LaPd2Au4 (space group I4/mmm)
functional: DFT (PBEsol)
resistivity at 300 K: 13.0 μΩ cm

Os4Al3Si (space group P4/mmm), on the lattice of Fe4Al3Si
functional: DFT (PBEsol)
mean distance to the nearest neighbour: 2.422 Å
mean distance from the Os site to its first shell of neighbours: 2.537 Å

AlMoO4 (space group Cmmm, no. 65)
functional: HSE06 hybrid DFT
volume: 9.7 Å³ per atom

GeHf2SiTi2 (space group P4mm, no. 99)
functional: r2SCAN meta-GGA
density of states within about 0.2 eV of the Fermi level: 0.769 states/eV per atom

Al3As2P (space group Imm2, no. 44), +1.5% biaxial strain in the (001) plane
functional: GFN1-xTB (tight binding)
volume: 21.8 Å³ per atom

GeS2Sc3 (space group P-3m1, no. 164)
functional: PET-OMAD-S (machine-learned potential)
elastic constant C44: 80.43 GPa
Poisson's ratio (Hill average): 0.272
longitudinal speed of sound in a polycrystal: 6.260 km/s
transverse speed of sound in a polycrystal: 3.505 km/s
elastic Debye temperature: 442.3 K

MgPd5 (space group Cmmm), -1.2% biaxial strain in the (001) plane
functional: AM05
volume: 14.5 Å³ per atom

MgPPd5 (space group P4/mmm, no. 123)
functional: vdW-DF-cx
density of states within about 0.2 eV of the Fermi level: 0.304 states/eV per atom

InTaZr2 (space group P4/mmm, no. 123)
functional: r2SCAN meta-GGA
volume: 21.3 Å³ per atom

CaO2 (space group Cmcm, no. 63)
functional: RPA@r2SCAN
energy relative to the Immm structure: 58.04 meV/atom

CeZrPd2Sb2 (space group P-3m1)
functional: DFT (PBEsol)
remark: not the ground state
bulk modulus: 102 GPa

CdO5Ti2 (space group Cmcm, no. 63)
functional: SevenNet-0 (machine-learned potential)
volume: 15.2 Å³ per atom

Pd4Si (space group Cmmm, no. 65)
functional: HSE06 hybrid DFT
volume: 15.1 Å³ per atom

H2O2SSeY2 (space group Pm, no. 6)
functional: DFT (PBEsol)
volume: 17.5 Å³ per atom

CdGeNa2Se4 (space group I-42m, no. 121)
functional: DFT (PBEsol)
elastic constant C13: 13.87 GPa
elastic constant C33: 83.00 GPa
elastic constant C44: 8.99 GPa
Poisson's ratio (Hill average): 0.319
longitudinal speed of sound in a polycrystal: 3.049 km/s
transverse speed of sound in a polycrystal: 1.572 km/s

Br2HIRb4 (space group P2/m, no. 10)
functional: DFT (PBEsol)
bulk modulus: 12 GPa

MgRhNi2C (space group P4/mmm)
functional: DFT (PBEsol)
bulk modulus: 203 GPa

CrKO2 (space group Cmcm, no. 63)
functional: r2SCAN meta-GGA
energy of formation: -2.15 eV per atom

R-Nb2O5 (space group C2/m), -1% uniaxial strain along [001]
functional: SG4
mean electronic relative permittivity: 5.242
long-wavelength refractive index (mean over directions): 2.290
expt.: unstrained Nb2O5 (B, C2/c): refractive index = 2.64 (at 632.8 nm)

NaHS (space group P21/m), on the lattice of NaHSe
functional: CAM-B3LYP
lowest optical phonon at the zone centre (negative if imaginary): 74.58 cm⁻¹

MgS (space group P42/mnm)
functional: DFT-LDA
calculated smallest direct gap: 3.287 eV

AuZn (space group Pnma, no. 62)
functional: MACE-MPA-0 (machine-learned potential)
energy of formation: -0.19 eV per atom
expt.: AuZn (Pm-3m): formation enthalpy = -0.239 eV/atom (298 K)

SnSi4GeC4 (space group Cm)
functional: HSE06 hybrid DFT
energy of formation: 0.20 eV per atom

Ta2Nb2CN (space group P3m1)
functional: WC
density of states within about 0.2 eV of the Fermi level: 0.382 states/eV per atom